## BiFeO4 in No. 109
r2SCAN+U with the gap of HSE06, with independent particles results
film's extinction coefficient k at 365 nm: 0.60
film's refractive index n at 365 nm: 2.77